CuHoS2 in Pnma, small electron polaron; r2SCAN (remark: no self-trapped carrier was found); self-trapping energy: 0.00 eV
Sn9TiO20 in C2/m, small electron polaron; r2SCAN; self-trapping energy: 0.07 eV; level position below the CBM: 0.79 eV; lattice deformation energy: 0.72 eV
Mg2Na14Te9 in P-3, small electron polaron; r²SCAN+rVV10 (remark: no self-trapped carrier was found); self-trapping energy: 0.00 eV
Zn3SeS2 in Cc, small electron polaron; r2SCAN (remark: no self-trapped carrier was found); self-trapping energy: 0.00 eV
CaPt3O6 in Cmmm, self-trapped hole; r2SCAN (remark: no self-trapped carrier was found); self-trapping energy: 0.00 eV
wurtz-stannite MgCu2SiSe4, small electron polaron; r2SCAN (remark: no self-trapped carrier was found); self-trapping energy: 0.00 eV
PbRb2O3 in Pnma, small electron polaron; r2SCAN (remark: no self-trapped carrier was found); self-trapping energy: 0.00 eV
Bi14O36Se5 in C2, small electron polaron; r2SCAN; self-trapping energy: 1.32 eV; level position below the CBM: 2.88 eV; lattice deformation energy: 1.56 eV
GaInBa2O5 in Imma, small hole polaron; r2SCAN; self-trapping energy: 0.01 eV; trap level above the valence band edge: 0.75 eV; lattice deformation energy: 0.74 eV
Ge3F8 in P21/c, small electron polaron; r²SCAN+rVV10; self-trapping energy: 1.62 eV; level position below the CBM: 4.03 eV; lattice deformation energy: 2.41 eV; hopping activation energy Ea: 0.88 eV
Sb2O3 in Pccn, self-trapped electron; r2SCAN; self-trapping energy: 0.21 eV; level position below the CBM: 1.82 eV; lattice deformation energy: 1.61 eV
HgAg4Ge2S7 in Cc, small electron polaron; r2SCAN (remark: no self-trapped carrier was found); self-trapping energy: 0.00 eV
AgZn3GaS5 in P1, self-trapped electron; r2SCAN (remark: no self-trapped carrier was found); self-trapping energy: 0.00 eV
SnSrF6 in Fm-3m, small electron polaron; r2SCAN; self-trapping energy: 1.11 eV; level position below the CBM: 3.05 eV; lattice deformation energy: 1.94 eV
ordered Mg0.5Cd0.5Se in P3m1, small electron polaron; r²SCAN+rVV10 (remark: no self-trapped carrier was found); self-trapping energy: 0.00 eV
K2NiF4-type SnBa2O4, small hole polaron; r2SCAN; self-trapping energy: 0.44 eV; trap level above the valence band edge: 1.43 eV; lattice deformation energy: 0.99 eV
MgGa4O7 in C2/c, self-trapped hole; r2SCAN; self-trapping energy: 0.90 eV; trap level above the valence band edge: 2.29 eV; lattice deformation energy: 1.32 eV; hopping activation energy Ea: 0.38 eV
Bi4Au3Y3 in I-43d, small hole polaron; r²SCAN+rVV10 (remark: no self-trapped carrier was found); self-trapping energy: 0.00 eV
SrGe2P2 in P42mc, small electron polaron; r2SCAN (remark: no self-trapped carrier was found); self-trapping energy: 0.00 eV
Pb3GeO5 in P21, small hole polaron; r2SCAN; self-trapping energy: 0.31 eV; trap level above the valence band edge: 1.08 eV; lattice deformation energy: 0.77 eV; hopping activation energy Ea: 0.10 eV
LaAs2 in Cc, self-trapped hole; r2SCAN (remark: no self-trapped carrier was found); self-trapping energy: 0.00 eV
SnO in Pmn21, small electron polaron; r²SCAN+rVV10 (remark: no self-trapped carrier was found); self-trapping energy: 0.00 eV
RhPSe in P213, small electron polaron; r2SCAN (remark: no self-trapped carrier was found); self-trapping energy: 0.00 eV
MgSrBaSi2O7 in P21, small hole polaron; r2SCAN; self-trapping energy: 0.84 eV; trap level above the valence band edge: 2.20 eV; lattice deformation energy: 1.36 eV
Al4SnSe7 in Pc, self-trapped electron; r²SCAN+rVV10; self-trapping energy: 0.16 eV; level position below the CBM: 1.03 eV; lattice deformation energy: 0.87 eV
ordered AlSb0.75As0.25 in P-43m, small hole polaron; r²SCAN+rVV10 (remark: no self-trapped carrier was found); self-trapping energy: 0.00 eV
PbUO8Se2 in Pmc21, small electron polaron; r2SCAN; self-trapping energy: 0.74 eV; level position below the CBM: 1.44 eV; lattice deformation energy: 0.70 eV; hopping activation energy Ea: 0.25 eV
Tl2TeO3 in P21/c, small electron polaron; r²SCAN+rVV10 (remark: no self-trapped carrier was found); self-trapping energy: 0.00 eV
InTaP2O12S in Cc, small electron polaron; r2SCAN; self-trapping energy: 0.93 eV; level position below the CBM: 1.98 eV; lattice deformation energy: 1.05 eV
MgCu2O4 in I41/a, small electron polaron; r2SCAN (remark: no self-trapped carrier was found); self-trapping energy: 0.00 eV
triclinic CaSi2O5, small electron polaron; r2SCAN; self-trapping energy: 0.50 eV; level position below the CBM: 2.86 eV; lattice deformation energy: 2.36 eV
Cd3As2O8 in P21/c, small hole polaron; r2SCAN; self-trapping energy: 0.92 eV; trap level above the valence band edge: 2.61 eV; lattice deformation energy: 1.69 eV